At the r²SCAN level, HfTa3C4 in C2/m shows a mean distance from the Ta site to its 6 nearest neighbours of 2.243 Å.
At the r²SCAN level, Hf3TaTi2N6 (hafnium tantalum titanium nitride) in C2/m, monoclinic shows a mean distance from the Ta site to its 6 nearest neighbours of 2.219 Å.
According to GGA-PBEsol, Zr2Ta2WRe intermetallic in C2/m, monoclinic has a mean distance from the Ta site to its 6 nearest neighbours of 2.723 Å.
According to PBE+D3(BJ), TaPtS4 (tantalum platinum sulfide) in P2/m, monoclinic has a mean distance from the Ta site to its 6 nearest neighbours of 2.466 Å.
According to GGA-PBE, RhTa3O8 (rhodium tantalum oxide) in P2/m, monoclinic has a mean distance from the Ta site to its 6 nearest neighbours of 2.040 Å.
According to GGA-PBEsol, Li2TaO2 (lithium tantalum oxide) in C2/m, monoclinic has a mean distance from the Ta site to its 6 nearest neighbours of 2.304 Å.
At the GGA-PBE level, HfTi2TaN4 (hafnium titanium tantalum nitride) in P2/m, monoclinic shows a mean distance from the Ta site to its 6 nearest neighbours of 2.204 Å.
At the rev-vdW-DF2 level, ZrTa2SnS8 (zirconium tantalum tin sulfide) in P2, monoclinic shows a mean distance from the Ta site to its 6 nearest neighbours of 2.475 Å.
According to r2SCAN+D3(BJ), W2Ta2Se7Te in Pm, monoclinic has a mean distance from the Ta site to its 6 nearest neighbours of 2.596 Å.
According to PBE+D3(BJ), WTaS3Se in Pm, monoclinic has a mean distance from the Ta site to its 6 nearest neighbours of 2.482 Å.
According to GGA-PBE, Hf2TiTaN4 (hafnium titanium tantalum nitride) in P2/m, monoclinic has a mean distance from the Ta site to its 6 nearest neighbours of 2.217 Å.
According to GGA-PBEsol, TiTa3O8 in P2/m has a mean distance from the Ta site to its 6 nearest neighbours of 2.036 Å.